Calculated properties

Sc<sub>3</sub>RuC<sub>4</sub> deposited on Ge(111)
functional: DFT-r2SCAN
interfacial energy γ: 0.09 J m-2

RhTe<sub>2</sub> deposited on Si(111)
functional: r2SCAN with HSE06 band edges
remark: this method failed its lab check
electron injection barrier: 0.46 eV
hole injection barrier: 0.66 eV

Hf<sub>2</sub>Si deposited on Si(111), with Au segregation
functional: r2SCAN with HSE06 band edges
remark: this method failed its lab check
electron injection barrier: 0.58 eV
hole injection barrier: 0.54 eV

MgF<sub>2</sub>(110) [P4<sub>2</sub>/mnm] deposited on TaN(100) [Fm-3m]
functional: r2SCAN+rVV10
remark: this method missed its lab check
film's through-thickness static dielectric constant κ: 5.39